DFT results

With r2SCAN, we obtain for HfBe2 (space group #191) (remark: not checked against measurements; the lattice has imaginary phonons at 295 K in one or more functionals) a share of the projected density of states at the Fermi level (Hf s orbitals) of 1 %, a share of the projected density of states at the Fermi level (Hf p orbitals) of 3 %, a share of the projected density of states at the Fermi level (Hf d orbitals) of 72 %, a share of the projected density of states at the Fermi level (Be s orbitals) of 2 % and a share of the projected density of states at the Fermi level (Be p orbitals) of 22 %.
With r²SCAN+rVV10, we obtain for single Co atom on freestanding graphene containing a V6 pore (one missing hexagon) (where it lands) a Bader charge of Co of 0.84 e, a Hirshfeld moment of Co of 1.86 μB, a net spin moment of 3 μB and a shortest Co-C distance of 1.81 Å.
Calculations on H interstitial in an amorphous In-Ga mixed oxide (In:Ga = 1:5 by moles of metal) (180-atom sample no. 5) with r²SCAN + transition-state theory (remark: a learned potential made the glass; the activation energy is too high, to judge by measurements) yield a log10 of the defect's diffusivity in cm²/s (charge +1, at 100 °C) of -16.7, a log10 of the defect's diffusivity in cm²/s (charge +1, at 200 °C) of -13.7, a log10 of the defect's diffusivity in cm²/s (charge +1, at 300 °C) of -11.7 and a log10 of the defect's diffusivity in cm²/s (charge +1, at 400 °C) of -10.3.
With rev-vdW-DF2 with HSE06 band edges, we obtain for As on Y's site in cubic Y2O3 (space group Ia-3) (on the 8a site with 6 O neighbours at a mean 2.28 Å, with the pure elements as reservoirs) (remark: not checked against measurements) a formation energy with Fermi level in mid gap of 7.09 eV and a most stable charge with Fermi level in mid gap of 0.00 e.
Calculations on Mg-doped m-HfO2 (P21/c), 3.12 cat% Mg, with 1.56% compensating O vacancies (stress-free, one quasi-random Hf31MgO63 cell) with r²SCAN+rVV10 (remark: not checked against measurements) yield a Hill bulk modulus of 195 GPa and a Hill shear modulus of 100 GPa.
With scalar-relativistic r²SCAN, we obtain for an isolated system of one neutral aluminum atom and one neutral yttrium atom (lowest electronic state found, spin-unrestricted) an expectation value of S² (1.1 Å apart) of 6.10, an expectation value of S² (1.2 Å apart) of 0.00, an expectation value of S² (1.3 Å apart) of 0.00, an expectation value of S² (1.4 Å apart) of 0.00, an expectation value of S² (1.5 Å apart) of 0.00 and an expectation value of S² (1.6 Å apart) of 0.00.
Calculations on an O atom (bonded to 1 In and 3 Zn; 2.83 Å from the defect) at an O vacancy (charge +2; the missing O was bonded to 2 In and 2 Zn; nearest metals In at 2.2 Å, Zn at 2.3 Å, Zn at 2.4 Å, In at 2.6 Å and Zn at 3.4 Å) in amorphous In-Zn oxide (In:Zn = 1:2) with HSE06 on r²SCAN geometries (remark: such values missed their lab check; a learned potential made the glass; includes a lasting rearrangement of the glass) yield a quadrupole coupling C_Q of ¹⁷O of 2.09 MHz.
With RPBE, we obtain for a regular silicon-silicon bond near the interface of SiO2 with (001) silicon (structural model 3) (1.6 Å into the Si from interface 1, total charge 0, reaction: Si-Si + H2 → Si-H + H-Si) (remark: one path at one site in one model; not checked against measurements) an energy of the transition state relative to the neutral site alone and H2 in the gas of 2.56 eV and an energy of the final state relative to the neutral site alone and H2 in the gas of 1.14 eV.
With transition-state theory on r²SCAN+rVV10, we obtain for trimethoxy(phenyl)silane adsorbed on bare W(110) (1.13 nm² cell) (remark: crowded by its periodic images) a Arrhenius activation energy of molecular desorption (250 °C) of 4.75 eV, a log10 of the prefactor of molecular desorption in s⁻¹ (250 °C) of 21.9, a log10 of the rate constant of molecular desorption in s⁻¹ (150 °C) of -34.7, a log10 of the rate constant of molecular desorption in s⁻¹ (250 °C) of -23.9, a log10 of the rate constant of molecular desorption in s⁻¹ (350 °C) of -16.6 and a log10 of the rate constant of molecular desorption in s⁻¹ (450 °C) of -11.3.
With rev-vdW-DF2, we obtain for H2_ads → 2 H_ads on Mo(110) (CO precoverage = 12.5 nm⁻²) (1.12 nm² cell) a H-H distance in the transition state (breaking bond) of 1.11 Å, a magnitude of the transition state's imaginary frequency (rigid slab) of 663 cm-1, a net Bader charge on the adsorbate in the transition state of -0.30 e and a zero-point correction to the forward barrier of 0.02 eV.
Calculations on the gas-phase reaction TeF → Te + F with PBE0-D3(BJ) (remark: spin-orbit coupling is treated only roughly) yield a Te-F distance to the leaving ligand in the reactant of 1.904 Å, a total Wiberg-Mayer bond order to the leaving ligand of 0.76, a relaxed force constant of the bond that breaks of 392 N/m, a Bader charge on the leaving ligand in the reactant of -0.66 e and an electronic dissociation energy to unrelaxed fragments of 344 kJ/mol.
With HSE06 on r²SCAN geometries, we obtain for an O atom (bonded to 3 In and 1 Ga; to 3 In without the defect; 3.57 Å from the defect) at interstitial H (charge -1; as a hydroxyl; nearest metals Zn at 2.5 Å, In at 2.9 Å, Ga at 3.3 Å, Ga at 3.4 Å and Zn at 3.6 Å) in a-InGaZnO4 (low density, 4.75 g/cc) (remark: such values missed their lab check; a learned potential made the glass; it may ionize in a larger cell; metals trap two of the electrons, and in HSE06 such forms are almost never as stable as charge +1) a quadrupole coupling C_Q of ¹⁷O of 5.32 MHz.
Calculations on the reaction N2* → 2 N* on Si-terminated IrSi(011) (axes b < a < c) with rev-vdW-DF2 (remark: a much lower path may exist) yield a N-N distance in the transition state (breaking bond) of 2.06 Å, a magnitude of the transition state's imaginary frequency (rigid slab) of 326 cm-1, a net Bader charge on the adsorbate in the transition state of -2.27 e and a zero-point correction to the forward barrier of -0.02 eV.
With DLPNO-CCSD(T)/CBS//B3LYP-D4 plus ωB97M-V/SMD solvation, we obtain for the aqueous oxidation of the Si-H bond of Si(OSiH3)(SiH3)(OH)-H (a cluster model of silicon with oxygen) by H2O2 (3 further explicit waters, etchant at 1 mol/L, multistep oxidation) (remark: this method missed its lab check; in ωB97M-V/SMD it lies below a neighboring minimum, so is no barrier from that side) a Gibbs energy of the first transition state relative to the separated reactants (Si-O forms and H transfer, 25 °C) of 68.8 kJ/mol.
Calculations on the initial uptake of tricarbonyl(1,3-cyclohexadiene)ruthenium after the inhibitor (dimethylamino)trimethylsilane (100 Pa; a layer with a one-molecule gap in each cell wherever it stays, which leaves SiOCH with none) on clean Ru(0001) vs. SiOCH modelled as methylated a-SiO2 with 2.8 Si-CH3/nm² and 1.4 OH/nm² (precursor at 10 Pa) with transition-state theory on optB88-vdW//r²SCAN+rVV10 (no better than guessing on published processes) (remark: r2SCAN+rVV10 missed its lab check on sticking probabilities; first steps on ideal surfaces, not a film's selectivity; one patch of a glass that a learned potential made; the limits are for a further step that takes 1 s or no time; the slab may have a lower form; this approach missed its lab check on selectivity; uptake on Ru(0001) may be too high) yield a lower limit of log10 of the uptake rate on Ru(0001) over that on SiOCH (150 °C) of 11.7, a lower limit of log10 of the uptake rate on Ru(0001) over that on SiOCH (250 °C) of 10.7, a lower limit of log10 of the uptake rate on Ru(0001) over that on SiOCH (350 °C) of 10.0, a upper limit of log10 of the uptake rate on Ru(0001) over that on SiOCH (150 °C) of 13.3, a upper limit of log10 of the uptake rate on Ru(0001) over that on SiOCH (250 °C) of 12.6 and a upper limit of log10 of the uptake rate on Ru(0001) over that on SiOCH (350 °C) of 11.4.
With r2SCAN, we obtain for an In atom (bonded to 6 O; 2.81 Å from the defect) at an O vacancy holding one H (charge -1; as H on metal; the missing O was bonded to 3 In and 1 Zn; nearest metals Zn at 1.8 Å, In at 1.8 Å, In at 2.2 Å, Zn at 2.9 Å and In at 3.2 Å) in amorphous In-Zn oxide (In:Zn = 2:1) (remark: not checked against measurements; a learned potential made the glass; it may ionize in a larger cell; metals trap two of the electrons, and in HSE06 such forms are almost never as stable as charge +1; without the cell's charged background, about 0.2 eV higher per unit of positive charge; with the core hole its sign may differ) an initial-state In 1s binding-energy shift (relative to its element's mean in the defect-free film) of -0.01 eV and an initial-state In 1s binding-energy shift (relative to the same atom without the defect) of 0.02 eV.
With HSE06, we obtain for a Cu dopant on a Si site in alpha-quartz SiO2 (charge -1, spin 1, about C2 symmetry, nucleus: Si with 4 O at 1.58 to 1.63 Å, 3.14 Å from the atom with the most spin, mean of 2 alike) (remark: the isotropic part lacks core polarization) an isotropic ²⁹Si hyperfine coupling a of -0.30 MHz and an axial ²⁹Si hyperfine coupling b (A∥ = a + 2b) of -0.75 MHz.
With r2SCAN, we obtain for the 23 non-hydroxyl O atoms (those within 4 Å of the defect) at an O vacancy holding two H (charge +2; as one H on metal and a hydroxyl; the missing O was bonded to 3 In and 1 Zn; nearest metals In at 2.0 Å, Zn at 2.1 Å, In at 2.3 Å, In at 2.7 Å and Ga at 3.1 Å) in amorphous oxide with a metal composition of In:Ga:Zn = 4:2:3 (remark: not checked against measurements; a learned potential made the glass; without the cell's charged background, about 0.2 eV higher per unit of positive charge) a mean initial-state O 1s binding-energy shift (relative to the same atoms without the defect) of 0.22 eV.
Calculations on the reaction RhH(PF3)* → Rh(PF3)* + H* on Si-terminated MnP-type RhSi(011) (axes b < a < c) with rev-vdW-DF2 yield a Rh-H distance in the transition state (breaking bond) of 3.40 Å, a magnitude of the transition state's imaginary frequency (rigid slab) of 483 cm-1, a net Bader charge on the adsorbate in the transition state of -0.98 e and a zero-point correction to the forward barrier of -0.05 eV.
Calculations on the reaction 1/2 [RhCl(CO)2]2(g) + 1/2 [AlCl3]2(g) + 2 H2(g) → RhAl(s) + 2 CO(g) + 4 HCl(g) with ωB97M(2) with measured sublimation enthalpies and rev-vdW-DF2's formation energy of the solid (remark: the same calculation in ωB97M-V missed its lab check) yield a reaction enthalpy at 298 K of 2.73 eV.
Calculations on gaseous TiCp2Me⁻ (triplet, anion of: bis(cyclopentadienyl)(methyl)titanium) with ωB97X-D3(BJ) yield a zero-point energy of 5.488 eV.
With r2SCAN, we obtain for an O vacancy in a stack of amorphous Al2O3 between TiN(001) electrodes with 5.2 more O per nm² (5.9 Å from the electrode's outer plane at interface 2, in the amorphous Al2O3, at a site bonded to 3 Al, 8.6×10¹³ per cm²) (remark: one site in one model) a charge state at the electrode's Fermi level of 2 e, a number of Bader electrons that the electrode gains from the defect of 0.80 and a shortest distance across the vacancy, Al-Al of 4.26 Å.
Calculations on the gas-phase ligand exchange Ir(acac)(CO)2 + AlI3 → IrI(CO)2 + Al(acac)I2 (acac: acetylacetonate) with PW6B95-D3(BJ) on a saddle from the learned potential OrbMol-v2 (remark: not checked against measurements; DFT didn't confirm this saddle) yield a transition-state electronic energy relative to the separated reactants (singlet path, step 2 of 2) of -137.3 kJ/mol.
With CCSD(T)//ωB97X-D3(BJ), we obtain for the gas-phase dissociative ionization e⁻ + Si(OH)2(OMe)2 → Si(OH)(OMe)2⁺ + OH + 2 e⁻ (remark: not checked against measurements) a thermochemical threshold energy at 0 K of 12.17 eV.